Computed values

At the r2SCAN with independent particles and HSE06's gap level, PrOS [Cmce] (gap: HSE06, wavelength: 589, thickness: 500) shows a spread of the onset of absorption between polarisations of 1.11 eV, an absorption coefficient at 589 nm of 0.00 per μm, a limiting solar efficiency of a film 500 nm thick of 2.2 % and an electronic permittivity by independent particles of 5.20.
At the r2SCAN with independent particles and HSE06's gap level, LiSrSb [Pnma] (gap: HSE06, wavelength: 589, thickness: 500) shows a spread of the onset of absorption between polarisations of 0.42 eV, an absorption coefficient at 589 nm of 4.35 per μm, a limiting solar efficiency of a film 500 nm thick of 18.9 % and an electronic permittivity by independent particles of 8.56.
According to r2SCAN with independent particles and HSE06's gap, PdNd2O4 [Cmce] (gap: HSE06, wavelength: 589, thickness: 500) has a spread of the onset of absorption between polarisations of 0.24 eV, an absorption coefficient at 589 nm of 0.04 per μm, a limiting solar efficiency of a film 500 nm thick of 10.1 % and an electronic permittivity by independent particles of 5.84.
At the r2SCAN+rVV10 with independent particles and HSE06's gap level, Ti3Sc2O9 [C2/m] (gap: HSE06, wavelength: 589, thickness: 500) shows a spread of the onset of absorption between polarisations of 0.38 eV, an absorption coefficient at 589 nm of 0.00 per μm, a limiting solar efficiency of a film 500 nm thick of 0.5 %, an electronic permittivity by independent particles of 5.19 and a Abbe number of 19.1.
At the r2SCAN with independent particles and HSE06's gap level, Ga2MoO6 [P42/mnm] (gap: HSE06, wavelength: 589, thickness: 500) shows a spread of the onset of absorption between polarisations of 0.34 eV, an absorption coefficient at 589 nm of 0.00 per μm, a limiting solar efficiency of a film 500 nm thick of 4.8 % and an electronic permittivity by independent particles of 5.76.
According to r2SCAN with independent particles and HSE06's gap, wurtzite-stannite Cu2CdGeS4 [Pmn21] (gap: HSE06, wavelength: 589, thickness: 500) has a spread of the onset of absorption between polarisations of 0.14 eV, an absorption coefficient at 589 nm of 4.02 per μm, a limiting solar efficiency of a film 500 nm thick of 25.4 % and an electronic permittivity by independent particles of 6.69.
At the r2SCAN+U with independent particles and HSE06's gap level, spinel manganese ferrite [Fd-3m] (gap: HSE06, wavelength: 589, thickness: 500) shows a spread of the onset of absorption between polarisations of 0.00 eV, an absorption coefficient at 589 nm of 0.51 per μm, a limiting solar efficiency of a film 500 nm thick of 17.0 % and an electronic permittivity by independent particles of 5.34.
At the r2SCAN with independent particles and HSE06's gap level, Ga16Ag15TlSe24S8 [P1] (gap: HSE06, wavelength: 589, thickness: 500) shows a spread of the onset of absorption between polarisations of 0.33 eV, an absorption coefficient at 589 nm of 4.34 per μm, a limiting solar efficiency of a film 500 nm thick of 23.6 % and an electronic permittivity by independent particles of 6.99.
According to r2SCAN with independent particles and HSE06's gap, Al20Gd11SbO48 [F222] (gap: HSE06, wavelength: 589, thickness: 500) has a spread of the onset of absorption between polarisations of 0.41 eV, an absorption coefficient at 589 nm of 0.00 per μm, a limiting solar efficiency of a film 500 nm thick of 0.0 %, an electronic permittivity by independent particles of 3.52 and a Abbe number of 46.8.
At the r2SCAN with independent particles and HSE06's gap level, BiKO2 [C2/c] (gap: HSE06, wavelength: 589, thickness: 500) shows a spread of the onset of absorption between polarisations of 0.42 eV, an absorption coefficient at 589 nm of 0.00 per μm, a limiting solar efficiency of a film 500 nm thick of 1.9 %, an electronic permittivity by independent particles of 3.94 and a Abbe number of 17.3.
At the r2SCAN with independent particles and HSE06's gap level, Ag2GeS3 [Cmc21] (gap: HSE06, wavelength: 589, thickness: 500) shows a spread of the onset of absorption between polarisations of 0.19 eV, an absorption coefficient at 589 nm of 4.86 per μm, a limiting solar efficiency of a film 500 nm thick of 22.9 % and an electronic permittivity by independent particles of 6.71.
According to r2SCAN with independent particles and HSE06's gap, Al2BaSe4 [Cccm] (gap: HSE06, wavelength: 589, thickness: 500) has a spread of the onset of absorption between polarisations of 0.14 eV, an absorption coefficient at 589 nm of 0.00 per μm, a limiting solar efficiency of a film 500 nm thick of 0.0 %, an electronic permittivity by independent particles of 4.81 and a Abbe number of 19.4.